Q: What does DFT (r2SCAN) give for Li4CaB2O6 [Pnnm]?
A: The average Bader volume per Li atom is 3.0 Å3, the average Bader volume per Ca atom is 11.6 Å3, the average Bader volume per B atom is 1.7 Å3 and the average Bader volume per O atom is 16.9 Å3.

Q: What does DFT (r2SCAN) give for RhRuSrAs2 [I-4m2]?
A: The average Bader volume per Sr atom is 19.2 Å3, the average Bader volume per Ru atom is 18.4 Å3, the average Bader volume per Rh atom is 18.5 Å3 and the average Bader volume per As atom is 22.1 Å3.

Task: estimate the DFT (r2SCAN) result for TiTcRhSn [F-43m].
Answer: average Bader volume per Ti atom 9.6 Å3, average Bader volume per Tc atom 18.2 Å3, average Bader volume per Rh atom 18.5 Å3 and average Bader volume per Sn atom 16.0 Å3

Q: What does r2SCAN+rVV10 give for Cs5Nb2S4Br9 [Immm]?
A: The average Bader volume per Cs atom is 38.3 Å3, the average Bader volume per Nb atom is 12.5 Å3, the average Bader volume per S atom is 25.1 Å3 and the average Bader volume per Br atom is 38.6 Å3.

Task: estimate the r2SCAN+rVV10 result for Sr2LaIr [Amm2].
Answer: average Bader volume per Sr atom 36.3 Å3, average Bader volume per La atom 37.8 Å3 and average Bader volume per Ir atom 38.9 Å3

Q: What does DFT (r2SCAN) give for ZrLiP [I4/mmm]?
A: The average Bader volume per Li atom is 3.4 Å3, the average Bader volume per Zr atom is 17.7 Å3 and the average Bader volume per P atom is 26.9 Å3.

Q: What does DFT (r2SCAN) give for Ba2PtZn2 [C2/m]?
A: The average Bader volume per Ba atom is 30.5 Å3, the average Bader volume per Pt atom is 32.6 Å3 and the average Bader volume per Zn atom is 27.9 Å3.

Task: estimate the DFT (r2SCAN) result for Dy3TaO7 [C2221].
Answer: average Bader volume per Dy atom 13.5 Å3, average Bader volume per Ta atom 8.9 Å3 and average Bader volume per O atom 13.8 Å3

Q: What does r2SCAN+rVV10 give for PaY2Cs3S6 [C2/m]?
A: The average Bader volume per Cs atom is 35.0 Å3, the average Bader volume per Y atom is 15.1 Å3, the average Bader volume per Pa atom is 21.0 Å3 and the average Bader volume per S atom is 31.4 Å3.

Q: What does DFT (r2SCAN) give for AlPtNb2 [P4/mmm]?
A: The average Bader volume per Nb atom is 15.1 Å3, the average Bader volume per Pt atom is 25.1 Å3 and the average Bader volume per Al atom is 9.9 Å3.

Q: What does r2SCAN+rVV10 give for AgKSe [P6_3/mmc]?
A: The average Bader volume per K atom is 20.2 Å3, the average Bader volume per Ag atom is 25.2 Å3 and the average Bader volume per Se atom is 33.9 Å3.

Q: What does DFT (r2SCAN) give for Cu4Y2LaGe4 [Immm]?
A: The average Bader volume per La atom is 21.2 Å3, the average Bader volume per Y atom is 15.3 Å3, the average Bader volume per Cu atom is 15.2 Å3 and the average Bader volume per Ge atom is 22.0 Å3.

Q: What does r2SCAN+rVV10 give for ThCs2Cl4F2 [C2/m]?
A: The average Bader volume per Cs atom is 37.0 Å3, the average Bader volume per Th atom is 19.6 Å3, the average Bader volume per Cl atom is 33.9 Å3 and the average Bader volume per F atom is 19.0 Å3.

Q: What does DFT (r2SCAN) give for La2O4 [C2/m]?
A: The average Bader volume per La atom is 18.6 Å3 and the average Bader volume per O atom is 14.0 Å3.

Task: estimate the DFT (r2SCAN) result for Pt3MnSr2As4 [P-4m2].
Answer: average Bader volume per Sr atom 18.0 Å3, average Bader volume per Mn atom 14.0 Å3, average Bader volume per Pt atom 23.4 Å3 and average Bader volume per As atom 20.3 Å3

Q: What does r2SCAN+rVV10 give for Pd2Ba3Sb4 [C2/m]?
A: The average Bader volume per Ba atom is 28.1 Å3, the average Bader volume per Pd atom is 24.1 Å3 and the average Bader volume per Sb atom is 34.8 Å3.

Task: estimate the DFT (r2SCAN) result for Zr3Ir4 [R-3].
Answer: average Bader volume per Zr atom 12.1 Å3 and average Bader volume per Ir atom 21.3 Å3

Task: estimate the DFT (r2SCAN) result for Hg3Zr [Pm-3m].
Answer: average Bader volume per Zr atom 15.9 Å3 and average Bader volume per Hg atom 23.3 Å3

Q: What does DFT (r2SCAN) give for SnGaHf [Cmcm]?
A: The average Bader volume per Hf atom is 16.2 Å3, the average Bader volume per Ga atom is 20.4 Å3 and the average Bader volume per Sn atom is 23.7 Å3.

Task: estimate the DFT (r2SCAN) result for monostrontium ruthenate (SrRuO3) [Cm].
Answer: average Bader volume per Sr atom 16.3 Å3, average Bader volume per Ru atom 10.3 Å3 and average Bader volume per O atom 12.4 Å3

Task: estimate the DFT (r2SCAN) result for ZrSnO4 [C2/c].
Answer: average Bader volume per Zr atom 9.9 Å3, average Bader volume per Sn atom 10.0 Å3 and average Bader volume per O atom 12.2 Å3

Task: estimate the DFT (r2SCAN) result for GaZnRh [Pmmm].
Answer: average Bader volume per Rh atom 18.7 Å3, average Bader volume per Zn atom 15.4 Å3 and average Bader volume per Ga atom 15.9 Å3

Task: estimate the DFT (r2SCAN) result for Sn2In3RuY3 [P-62m].
Answer: average Bader volume per Y atom 17.4 Å3, average Bader volume per Ru atom 24.6 Å3, average Bader volume per In atom 23.9 Å3 and average Bader volume per Sn atom 35.0 Å3

Q: What does r2SCAN+rVV10 give for Rb4Ce3US8 [R-3m]?
A: The average Bader volume per Rb atom is 28.2 Å3, the average Bader volume per Ce atom is 20.8 Å3, the average Bader volume per U atom is 21.9 Å3 and the average Bader volume per S atom is 34.2 Å3.

Q: What does DFT (r2SCAN) give for In2ZnTi3 [P4/mmm]?
A: The average Bader volume per Ti atom is 13.3 Å3, the average Bader volume per Zn atom is 19.6 Å3 and the average Bader volume per In atom is 23.9 Å3.

Q: What does DFT (r2SCAN) give for Sn3ZnSr2 [Pmm2]?
A: The average Bader volume per Sr atom is 21.9 Å3, the average Bader volume per Zn atom is 25.2 Å3 and the average Bader volume per Sn atom is 37.9 Å3.

Q: What does DFT (r2SCAN) give for GaAu4Mg3 [P4/mmm]?
A: The average Bader volume per Mg atom is 5.6 Å3, the average Bader volume per Au atom is 26.7 Å3 and the average Bader volume per Ga atom is 14.2 Å3.

Task: estimate the r2SCAN+rVV10 result for Sr3Pt2Bi4 [C2/m].
Answer: average Bader volume per Sr atom 20.8 Å3, average Bader volume per Pt atom 25.1 Å3 and average Bader volume per Bi atom 37.7 Å3

Q: What does r2SCAN+U give for Li2Cu3Se4O14 [C2/c]?
A: The average Bader volume per Li atom is 3.3 Å3, the average Bader volume per Cu atom is 10.0 Å3, the average Bader volume per Se atom is 11.6 Å3 and the average Bader volume per O atom is 15.0 Å3.

Q: What does r2SCAN+rVV10 give for PbGe2Cl6 [C2/c]?
A: The average Bader volume per Pb atom is 26.8 Å3, the average Bader volume per Ge atom is 18.3 Å3 and the average Bader volume per Cl atom is 30.0 Å3.

Q: What does DFT (r2SCAN) give for W2ScCuO8 [C2/c]?
A: The average Bader volume per Cu atom is 10.3 Å3, the average Bader volume per Sc atom is 8.5 Å3, the average Bader volume per W atom is 9.0 Å3 and the average Bader volume per O atom is 12.5 Å3.

Task: estimate the r2SCAN+rVV10 result for AlH4 [P-31m].
Answer: average Bader volume per Al atom 4.3 Å3 and average Bader volume per H atom 11.3 Å3